DFT results

SrMg2Ag4 (space group I4/mmm), +3% uniaxial strain along [110] by DFT (PBEsol) -> energy relative to the unstrained structure 4.130 meV atom⁻¹, longitudinal stress in uniaxial tension (+) or compression (−) 2.139 GPa
SnCd3STe3 (space group P3m1), -0.8% biaxial strain in the (11-20) plane by r2SCAN meta-GGA -> energy relative to the unstrained structure 0.742 meV atom⁻¹, mean in-plane stress σ∥ (positive = tensile) -0.364 GPa
V2FeCo3 (space group C2), (001) biaxial strain, ε = +4.5% by PET-OMat-S (machine-learned potential) -> energy relative to the unstrained structure 46.68 meV atom⁻¹, mean in-plane stress σ∥ (positive = tensile) 13.37 GPa
Zr5NbC5 (space group C2/m), +1.5% uniaxial strain along [001] by PET-OMAD-S (machine-learned potential) -> energy relative to the unstrained structure 2.547 meV atom⁻¹, longitudinal stress in uniaxial tension (+) or compression (−) 4.037 GPa
La2Hf2O5Se2 (space group I4/mmm), (001) in-plane biaxial strain of +1.5%, no out-of-plane cell relaxation by r2SCAN meta-GGA (remark: doubtful: two programs disagree under PBEsol) -> energy relative to the unstrained structure 7.255 meV atom⁻¹
stannite Cu2ZnSiTe4 (space group I-42m), +1.5% [110] uniaxial strain by r2SCAN meta-GGA -> energy relative to the unstrained structure 1.431 meV atom⁻¹, longitudinal stress in uniaxial tension (+) or compression (−) 1.071 GPa
Tl2BiO5 (space group C2/c), -1.5% [100] uniaxial strain by MACE-MPA-0 (machine-learned potential) -> energy relative to the unstrained structure 0.584 meV atom⁻¹, longitudinal stress in uniaxial tension (+) or compression (−) -0.770 GPa
TiZnAl (space group P6_3/mmc), +1% [1-100] uniaxial strain by r2SCAN meta-GGA -> energy relative to the unstrained structure 0.971 meV atom⁻¹, longitudinal stress in uniaxial tension (+) or compression (−) 2.005 GPa
L12 AuCu3 (space group Pm-3m), +2.4% shear strain between [001] and [110] by EAM (force field) -> energy relative to the unstrained structure 1.826 meV atom⁻¹, σ_shear 1.877 GPa
BaSr2Ti3O9 (space group P-3m1), +1.6% [11-20] uniaxial strain by DFT (PBEsol) -> energy relative to the unstrained structure 2.590 meV atom⁻¹, longitudinal stress in uniaxial tension (+) or compression (−) 4.501 GPa
ZrSeS (space group P-4m2), +0.5% [100] uniaxial strain by DFT (PBEsol) -> energy relative to the unstrained structure 0.111 meV atom⁻¹, longitudinal stress in uniaxial tension (+) or compression (−) 0.339 GPa
Sc2CoRh3Sn2 (space group Fmmm), +3% uniaxial strain along [100], other dimensions held by r2SCAN meta-GGA (remark: doubtful) -> energy relative to the unstrained structure 9.100 meV atom⁻¹